First-principles data

r2SCAN+D4 predicts that LiC₆H₄O₃N·H₂O (P2₁/c) has a G-modulus of 9 GPa and a Young's modulus of 23 GPa.
r2SCAN predicts that Sc₄Pt₁₂Be (Im-3m) has a G-modulus of 74 GPa and a Young's modulus of 199 GPa.
PBEsol predicts that MnNb35N18 (Cm) has a G-modulus of 134 GPa and a Young's modulus of 345 GPa.
r2SCAN+rVV10 gives Ir2Si3S3 (R-3) a G-modulus of 95 GPa and a Young's modulus of 235 GPa.
r2SCAN predicts that Li₁₃InNb₁₄O₂₈ (P3) has a G-modulus of 95 GPa and a Young's modulus of 237 GPa.
r2SCAN predicts that Mg2Ta2Mo3N8 (Cmcm) has a G-modulus of 200 GPa and a Young's modulus of 484 GPa.
r2SCAN predicts that Bi3Ni3O11 (Pn-3) has a G-modulus of 81 GPa and a Young's modulus of 212 GPa.
r2SCAN gives Sr₅La₂Pd₁₇ (P3m1) a G-modulus of 37 GPa and a Young's modulus of 99 GPa.
r2SCAN predicts that Sc₄VC₄Br (R-3m) has a G-modulus of 92 GPa and a Young's modulus of 226 GPa.
r2SCAN+rVV10 gives macedonite (PbTiO₃) a G-modulus of 53 GPa and a Young's modulus of 133 GPa. Measurements on PbTiO3 (P4mm) find a Young's modulus of 81 GPa (298 K).
r2SCAN+rVV10 gives BaBe2As2 (P-3m1) a G-modulus of 41 GPa and a Young's modulus of 103 GPa.
r2SCAN+U predicts that alpha-Co₂P₂O₇ (P2₁/c) has a G-modulus of 56 GPa and a Young's modulus of 146 GPa.
PBEsol predicts that Ti₂ZnAl (P4/mmm) has a G-modulus of 61 GPa and a Young's modulus of 156 GPa.
r2SCAN+rVV10 gives Ba3SrTe2Se2 (Pm) a G-modulus of 22 GPa and a Young's modulus of 55 GPa.
r2SCAN gives Mn5Ge (Cmmm) a G-modulus of 51 GPa and a Young's modulus of 123 GPa.
r2SCAN gives Pt₄AgAu (C2/m) a G-modulus of 44 GPa and a Young's modulus of 122 GPa.
r2SCAN gives Hf10C9 (P-1) a G-modulus of 178 GPa and a Young's modulus of 422 GPa.
r2SCAN+U gives Tm₂V₂O₇ (P-1) a G-modulus of 44 GPa and a Young's modulus of 117 GPa.
r2SCAN predicts that Ca4SnO2 (Pnma) has a G-modulus of 21 GPa and a Young's modulus of 54 GPa.
r2SCAN predicts that GdTaO₄ (P2/c) has a G-modulus of 74 GPa and a Young's modulus of 193 GPa.
r2SCAN predicts that CeTh₃O₈ (C2/m) has a G-modulus of 89 GPa and a Young's modulus of 231 GPa.
r2SCAN predicts that MgZrAl₂ (P4/mmm) has a G-modulus of 75 GPa and a Young's modulus of 177 GPa.
r2SCAN+rVV10 gives NaCuCdSiSe₄ (I-4) a G-modulus of 14 GPa and a Young's modulus of 38 GPa.
r2SCAN+rVV10 predicts that Ag3InF6 (R3) has a G-modulus of 10 GPa and a Young's modulus of 28 GPa.